## rhombohedral Nb₂Mn₃Ge in R-3m, No. 166, neutral Ge-on-Nb antisite defect, 24-atom host supercell, chemical potentials taken from the elemental phases
PET-OMat-S (machine-learned potential) results
defect formation enthalpy ΔH_f: 1.4 eV

## rhombohedral Ba₄N₂HBr in R-3m, No. 166, neutral Ba vacancy (6-fold site), 32-atom host supercell, chemical potentials taken from the elemental phases
r²SCAN+D3(BJ)-ATM results
defect formation enthalpy ΔH_f: 4.0 eV

## monoclinic WTi₂SnS₈ in C2/m, No. 12, neutral Ti vacancy, 36-atom host supercell, chemical potentials taken from the elemental phases
r²SCAN+SOC results
remark: doubtful: it includes the strain energy of another functional's geometry
defect formation enthalpy ΔH_f: 5.9 eV

## triclinic ordered Ga₀.₅Al₀.₅As in P1, No. 1, neutral interstitial Ga, 24-atom host supercell, chemical potentials taken from the elemental phases
PET-OMat-S (machine-learned potential) results
defect formation enthalpy ΔH_f: 2.5 eV

## monoclinic ordered Sn₀.₁₈₇₅Ge₀.₈₁₂₅ in Cm, No. 8, neutral Ge vacancy (site 4 of 13), 48-site supercell, μ_Ge at the Ge-rich limit
DFT-r2SCAN results
defect formation enthalpy ΔH_f: -0.3 eV

## triclinic HfVPd₃Te₁₀ in P1, No. 1, neutral Te vacancy (site 5 of 10), 30-atom host supercell, chemical potentials taken from the elemental phases
DFT (LDA) results
remark: doubtful: it includes the strain energy of another functional's geometry
defect formation enthalpy ΔH_f: 1.7 eV

## GeTe, neutral Ge-on-Te antisite in a sheet, 32-atom cell, Te-rich
PET-OMAD-S (machine-learned potential) results
defect formation enthalpy ΔH_f: 1.3 eV

## MgLa2Pd2 in P4/mbm, neutral He interstitial, 30-atom cell, from the pure elements
r²SCAN+SOC results
remark: doubtful: it includes the strain energy of another functional's geometry
defect formation enthalpy ΔH_f: 1.3 eV